When the perovskite-type CdGeO3 (001) surface (10.5-Å-thick slab) is calculated with DFT (LDA), the ionization energy is 6.84 eV.
When an isolated sheet of ordered CrSeCl0.5I0.5 (space group No. 25) (1L) is calculated with DFT-HSE06, the largest spin moment on one atom is 3.138 μB.